First-principles data

At the PBE level, Rb2FeCl6 in I4/mmm shows a ρ of 2.82 g cm⁻³, an energy above the convex hull of competing phases of 36 meV per atom, an E_coh of 2.96 eV atom⁻¹ and a D(EF) of 0.44 per eV per atom.
According to PBE, orthorhombic InBiS₃ in #62 has a ρ of 5.51 g cm⁻³, an energy above the convex hull of competing phases of -2 meV per atom and an E_coh of 3.27 eV atom⁻¹.
According to r²SCAN, Cr3ReO6F2 in Cmmm has a ρ of 6.35 g cm⁻³, an energy above the convex hull of competing phases of 48 meV per atom and an E_coh of 5.39 eV atom⁻¹.
At the r²SCAN level, LaPd2Sn2 in P4/nmm shows a ρ of 8.60 g cm⁻³, an E_coh of 4.59 eV atom⁻¹ and a D(EF) of 0.53 per eV per atom.
According to r²SCAN, monoclinic NiCo₂Fe₅Hf₄ in #3 has a ρ of 11.41 g cm⁻³, an energy above the convex hull of competing phases of 52 meV per atom, an E_coh of 5.51 eV atom⁻¹ and a D(EF) of 0.70 per eV per atom.
According to r²SCAN, tetragonal Al₃Ni₃Si₄ in #107 has a ρ of 4.55 g cm⁻³, an E_coh of 4.61 eV atom⁻¹ and a D(EF) of 0.24 per eV per atom.
At the PBE level, monoclinic CrHoN₃ in #15 shows a ρ of 6.47 g cm⁻³ and an energy above the convex hull of competing phases of 55 meV per atom.
According to r²SCAN, rhombohedral Cu₂KTe₂ in #160 (spin-restricted) has a ρ of 5.30 g cm⁻³, an E_coh of 3.09 eV atom⁻¹ and a D(EF) of 0.59 per eV per atom.
At the r²SCAN level, orthorhombic Os₅NiNb₂ in #38 shows a ρ of 17.10 g cm⁻³, an E_coh of 7.39 eV atom⁻¹ and a D(EF) of 0.88 per eV per atom.
In the lab, CuCa2O3 (Immm) shows a density of 4.28 g/cm³ (single crystal, directly measured density). According to r²SCAN, orthorhombic CuCa₂O₃ in #71 has a ρ of 4.28 g cm⁻³, an energy above the convex hull of competing phases of -6 meV per atom and an E_coh of 5.18 eV atom⁻¹.
According to r2SCAN+U, monoclinic Sr₂V₃O₉H in #11 has a ρ of 4.15 g cm⁻³ and an energy above the convex hull of competing phases of -27 meV per atom.
According to PBE, tetragonal CoSc₂Sb₄ in #115 has a ρ of 6.58 g cm⁻³, an energy above the convex hull of competing phases of 92 meV per atom, an E_coh of 3.95 eV atom⁻¹ and a D(EF) of 0.82 per eV per atom.
At the r²SCAN level, Sr2AuP in P21/m shows a ρ of 5.85 g cm⁻³ and an E_coh of 3.63 eV atom⁻¹.
At the PBE level, tetragonal Sn₄BaK₂ in #140 shows a ρ of 4.06 g cm⁻³, an energy above the convex hull of competing phases of 51 meV per atom, an E_coh of 2.71 eV atom⁻¹ and a D(EF) of 0.23 per eV per atom.
At the r2SCAN+U level, monoclinic MgNiO₅S in #15 shows a ρ of 3.68 g cm⁻³.
At the r2SCAN+U level, triclinic FeNa₄O₅ in #2 shows a ρ of 3.29 g cm⁻³ and an energy above the convex hull of competing phases of 51 meV per atom.
At the r²SCAN level, rhombohedral Sr₂BC₃N₃ in #160 shows a ρ of 2.94 g cm⁻³, an energy above the convex hull of competing phases of 473 meV per atom and an E_coh of 5.61 eV atom⁻¹.
According to r2SCAN+U, rhombohedral Ti₂U₃Cs₂O₁₃ in #166 has a ρ of 5.69 g cm⁻³ and an energy above the convex hull of competing phases of 53 meV per atom.
According to r²SCAN, NaHF(BF4) in C2 has a ρ of 2.32 g cm⁻³, an energy above the convex hull of competing phases of 36 meV per atom and an E_coh of 4.51 eV atom⁻¹.
At the r2SCAN+U level, orthorhombic FeCs₂O₄ in #62 shows a ρ of 4.36 g cm⁻³ and an energy above the convex hull of competing phases of 40 meV per atom.
According to r²SCAN, cubic NiKH₃ in #221 has a ρ of 3.43 g cm⁻³, an energy above the convex hull of competing phases of 145 meV per atom and an E_coh of 2.61 eV atom⁻¹.
At the r²SCAN level, hexagonal Au₂Pa in #191 shows a ρ of 16.56 g cm⁻³, an energy above the convex hull of competing phases of -181 meV per atom, an E_coh of 5.00 eV atom⁻¹ and a D(EF) of 0.33 per eV per atom.
At the r2SCAN+rVV10 level, orthorhombic Bi₃SrBa₂K₃ in #44 shows a ρ of 4.38 g cm⁻³, an energy above the convex hull of competing phases of 76 meV per atom and an E_coh of 2.71 eV atom⁻¹.
According to r²SCAN, trigonal TaTi₂GeB₄ in #156 has a ρ of 7.68 g cm⁻³, an energy above the convex hull of competing phases of 58 meV per atom, an E_coh of 6.62 eV atom⁻¹ and a D(EF) of 0.27 per eV per atom.
According to r²SCAN, NaInF4 in I41/amd has a ρ of 4.96 g cm⁻³.
Experimentally, PbAl2O4 (P21) has a density of 5640 kg/m³. At the r2SCAN+rVV10 level, PbAl2O4 in Ama2 shows a ρ of 5.55 g cm⁻³, an energy above the convex hull of competing phases of 40 meV per atom and an E_coh of 5.87 eV atom⁻¹.
According to r2SCAN+rVV10, orthorhombic Mn₃Se₂S in #63 has a ρ of 5.29 g cm⁻³, an energy above the convex hull of competing phases of 7 meV per atom and an E_coh of 4.13 eV atom⁻¹.
At the r2SCAN+D4 level, triclinic Cu₃Si₂Te₂O₁₃ in #2 shows a ρ of 3.86 g cm⁻³.
Experiment gives Cd2GeO4 (olivine, Pnma) a density of 6.4 g/cm³ (direct density measurement). According to r²SCAN, Cd2GeO4 in I-42d has a ρ of 5.96 g cm⁻³ and an E_coh of 4.01 eV atom⁻¹.
According to PBE, rhombohedral NiK₂H₇ in #166 has a ρ of 1.77 g cm⁻³, an energy above the convex hull of competing phases of 31 meV per atom and an E_coh of 2.39 eV atom⁻¹.
According to r²SCAN, monoclinic NiZr₂P in #11 has a ρ of 6.77 g cm⁻³, an energy above the convex hull of competing phases of -34 meV per atom, an E_coh of 5.94 eV atom⁻¹ and a D(EF) of 0.59 per eV per atom.
At the r²SCAN level, tetragonal NpYN₂ in #129 shows a ρ of 9.85 g cm⁻³, an energy above the convex hull of competing phases of 2 meV per atom, an E_coh of 6.27 eV atom⁻¹ and a D(EF) of 0.42 per eV per atom.